Calculated properties

Calculations on orthorhombic C1 S3 Sc4 (#65) with r2SCAN yield a mass density of 3.61 g/cc, a decomposition energy (negative if stable) of 9 meV per atom and an electronic DOS g(E_F) of 0.31 per eV per atom.